{"compound": "VPt3", "space_group": "Pm-3m", "method": "BEEF-vdW", "density of states within about 0.2 eV of the Fermi level [states/eV per atom]": 1.172, "mean Fermi velocity [10⁵ m/s]": 2.464, "spin polarisation near the Fermi level [%]": 72.01, "largest spin moment on one atom [μB]": 1.487, "measured": "VPt3 (phase not stated): ordered moment 1 μB (for V, 1.7 K, atomically ordered)"}
{"compound": "Na3PoF", "space_group": "Pm-3m", "method": "r²SCAN", "computed band gap [eV]": 2.10}